DFT results

Crystal & Space group & Case & Functional & Remark & Result \\
\hline
Sc$_2$Mn$_3$Al & R-3m, #166 & neutral Mn-on-Al antisite defect ($\mathrm{Mn_{Al}}$), supercell size: 24 atoms & GGA-PBEsol & - & electronic density of states near the Fermi level (within about 0.4 eV) 1.023 states/eV per atom; degree of spin polarisation around E$_F$ -0.70 %; net magnetic moment of the simulation cell (spin only) 0.660 Bohr magnetons; maximum local spin moment 0.882 Bohr magnetons \\
Na$_2$MnSnO$_4$ & P2/m, #10 & - & HSE06 hybrid DFT & - & electronic density of states near the Fermi level (within about 0.4 eV) 0.001 states/eV per atom; maximum local spin moment 4.406 Bohr magnetons \\
La2Cu2Al3Ga3 & C2 & - & DFT-LDA & - & electronic density of states near the Fermi level (within about 0.4 eV) 0.267 states/eV per atom; energy of mixing ΔE$_{mix}$ (reference states: LaCuGa$_3$ and LaCuAl$_3$, both in space group I4mm) -34.05 meV per atom \\
La$_2$Rh$_4$AlGe$_3$ & P-4m2, #115 & neutral Rh monovacancy ($\mathrm{V_{Rh}}$) (site 3 of 3), supercell size: 30 atoms & r2SCAN meta-GGA & - & electronic density of states near the Fermi level (within about 0.4 eV) 0.571 states/eV per atom \\
Mo$_2$WPt$_6$Cu$_2$Ni & Amm2, #38 & - & rev-vdW-DF2 & - & electronic density of states near the Fermi level (within about 0.4 eV) 0.827 states/eV per atom \\
TaW2MoS8 & Cm & neutral S vacancy (site 4 of 8), 24-atom cell & GFN1-xTB (tight binding) & - & electronic density of states near the Fermi level (within about 0.4 eV) 0.121 states/eV per atom \\
Cu$_3$AsS$_4$ & P-43m, #215 & substitutional Fe impurity at the Cu site ($\mathrm{Fe_{Cu}}$), 1 out of 12 & DFT-LDA & - & electronic density of states near the Fermi level (within about 0.4 eV) 0.386 states/eV per atom; degree of spin polarisation around E$_F$ 0.38 %; net magnetic moment of the simulation cell (spin only) 3.604 Bohr magnetons; maximum local spin moment 2.817 Bohr magnetons \\
GeSi$_5$C$_5$Sn & Pm, #6 & substitutional Bi impurity at the Sn site ($\mathrm{Bi_{Sn}}$), 1 out of 4 & r2SCAN+SOC & - & electronic density of states near the Fermi level (within about 0.4 eV) 0.103 states/eV per atom \\
WMn$_2$Pt$_9$ & P4/mmm, #123 & - & rMS-RPBEl & - & electronic density of states near the Fermi level (within about 0.4 eV) 0.706 states/eV per atom; degree of spin polarisation around E$_F$ 24.75 %; maximum local spin moment 4.109 Bohr magnetons \\
Y$_6$Rh$_5$Pd & Cmmm, #65 & - & r2SCAN meta-GGA & - & electronic density of states near the Fermi level (within about 0.4 eV) 0.473 states/eV per atom \\
CaPb$_3$ & Pm-3m, #221 & - & rev-vdW-DF2 & doubtful & electronic density of states near the Fermi level (within about 0.4 eV) 0.493 states/eV per atom \\
YRuP & P-62m, #189 & substitutional Au impurity at the Ru site ($\mathrm{Au_{Ru}}$), 1 out of 9 & mBEEF & - & electronic density of states near the Fermi level (within about 0.4 eV) 0.340 states/eV per atom \\
Y$_4$In$_2$O & P2$_1$/m, #11 & substitutional C impurity at the O site ($\mathrm{C_{O}}$), 1 out of 4 & DFT-LDA & - & electronic density of states near the Fermi level (within about 0.4 eV) 0.750 states/eV per atom \\
Si$_3$C$_2$Sn & P3m1, #156 & - & optPBE-vdW & - & electronic density of states near the Fermi level (within about 0.4 eV) 0.125 states/eV per atom \\
Ta$_4$Ru$_5$Zn & P4/mmm, #123 & neutral H in an interstitial position ($\mathrm{H_{i}}$), supercell size: 40 atoms & GGA-PBEsol & - & electronic density of states near the Fermi level (within about 0.4 eV) 0.749 states/eV per atom \\
HfMoSi & Pnma, #62 & - & DFT-LDA & - & electronic density of states near the Fermi level (within about 0.4 eV) 0.462 states/eV per atom \\
Ti$_2$Sn & P6$_3$/mmc, #194 & substitutional Lu impurity at the Ti site ($\mathrm{Lu_{Ti}}$) (11-fold site), 25% Lu doping & HSE06 hybrid DFT & - & electronic density of states near the Fermi level (within about 0.4 eV) 0.664 states/eV per atom \\
BaPtAuAs$_2$ & P4/nmm, #129 & neutral Pt-on-As antisite defect ($\mathrm{Pt_{As}}$) (5-fold site), supercell size: 30 atoms & GGA-PBEsol & - & electronic density of states near the Fermi level (within about 0.4 eV) 0.391 states/eV per atom \\
PtCu3Zn4 & Pmma & Ga substituting for Zn (site 2 of 2), 1 in 16 & r2SCAN+SOC & - & electronic density of states near the Fermi level (within about 0.4 eV) 0.282 states/eV per atom \\
RhSi$_2$ & Cmce, #64 & neutral Rh monovacancy ($\mathrm{V_{Rh}}$), supercell size: 48 atoms & r2SCAN+D3(BJ) & - & electronic density of states near the Fermi level (within about 0.4 eV) 0.289 states/eV per atom \\
NbPb2 & Fddd & - & GGA-PBEsol & - & electronic density of states near the Fermi level (within about 0.4 eV) 0.569 states/eV per atom; Voigt–Reuss–Hill shear modulus 44.70 GPa; Hill-averaged Young's modulus 115.7 GPa; ν$_H$ 0.294; longitudinal wave speed c$_L$ in a polycrystal 3.593 km/s; polycrystalline transverse sound velocity 1.940 km/s \\
ZrNi$_5$Al$_4$ & P4/mmm, #123 & neutral Zr monovacancy ($\mathrm{V_{Zr}}$), supercell size: 40 atoms & DFT-LDA & - & electronic density of states near the Fermi level (within about 0.4 eV) 0.519 states/eV per atom \\
MnCo7 & Fm-3m & - & r2SCAN meta-GGA & - & electronic density of states near the Fermi level (within about 0.4 eV) 0.691 states/eV per atom; degree of spin polarisation around E$_F$ -56.23 %; maximum local spin moment 3.381 Bohr magnetons \\
Al$_5$N$_4$As & Cm, #8 & - & DFT-LDA & - & electronic density of states near the Fermi level (within about 0.4 eV) 0.089 states/eV per atom \\
AlB2-type ScB$_2$ & - & substitutional Sn impurity at the Sc site ($\mathrm{Sn_{Sc}}$), 1 out of 8 & r2SCAN meta-GGA & - & electronic density of states near the Fermi level (within about 0.4 eV) 0.287 states/eV per atom \\
UV$_2$ & Fd-3m, #227 & substitutional La impurity at the U site ($\mathrm{La_{U}}$), 1 out of 8 & r2SCAN-L & - & electronic density of states near the Fermi level (within about 0.4 eV) 1.783 states/eV per atom \\
TaNbNi$_{10}$ & P-1, #2 & - & r2SCAN meta-GGA & - & electronic density of states near the Fermi level (within about 0.4 eV) 0.902 states/eV per atom; energy of mixing ΔE$_{mix}$ (reference states: TaNi$_5$ and NbNi$_5$, both in space group C2/m) -0.034 meV per atom \\
Mg9Si5 & P63/m & Cd substituting for Mg (4-fold site), 1 in 18 & HSE06 hybrid DFT & - & electronic density of states near the Fermi level (within about 0.4 eV) 0.046 states/eV per atom \\
CaGeN & P4/nmm & neutral Ca vacancy, 24-atom cell & r2SCAN meta-GGA & - & electronic density of states near the Fermi level (within about 0.4 eV) 0.172 states/eV per atom \\
Hf$_3$Pd$_4$ & R-3, #148 & - & HSE06 hybrid DFT & - & electronic density of states near the Fermi level (within about 0.4 eV) 0.447 states/eV per atom \\
post-perovskite CaIrO$_3$ & - & - & TM & - & electronic density of states near the Fermi level (within about 0.4 eV) 0.529 states/eV per atom \\
IrCuO$_4$ & I4$_1$md, #109 & - & DFT-LDA & - & electronic density of states near the Fermi level (within about 0.4 eV) 0.595 states/eV per atom \\